Computed values

At the rev-vdW-DF2//r²SCAN+rVV10 level, the reaction O-H* + Ta(NMe2)5 → O-Ta(NMe2)4* + HNMe2 (Ta(NMe2)5 = pentakis(dimethylamido)tantalum) at a full inhibitor layer of (dimethylamino)trimethylsilane (bound by SiMe3(NMe2) + H* → SiC3H9* + C2H7N; 2.8 per nm²), less one molecule per cell, on amorphous SiO₂ with 4.1 OH/nm² (surface cell area 1.45 nm²) (remark: not checked against measurements; one patch of a glass that a learned potential made; the slab has a lower form) shows a TS energy relative to separated reactants of 0.07 eV, an activation energy from the adsorbed state of 0.68 eV, an inhibitor-induced shift in transition-state energy (inhibited minus uninhibited surface, each at its best site) of 1.17 eV, an adsorbed-product state energy with respect to the isolated reactants of -0.49 eV and a ΔE, separated reactants → separated products of -0.27 eV.